Computed values

rev-vdW-DF2 gives a (100)-cut slab of TaTiSi (about 11 Å thick (on the ordered crystal's own axes)) an electron work function of 4.19 eV.
GW (G0W0@r2SCAN) gives InGa3Al2N6 (space group P31m) a computed E_g (direct) of 3.462 eV.
MACE-MPA-0 (machine-learned potential) predicts that the (010) surface of NbPtGe (space group P21/m) (5.8 Å film) has a surface energy σ of 1.70 J m-2.
PET-MAD-S 1.6 (machine-learned potential) predicts that a neutral Y-site vacancy (site 1 of 3) in monoclinic ScY5Sb6 (space group C2/m, #12) (36-atom cell, from the pure elements) has a defect formation energy of 4.39 eV.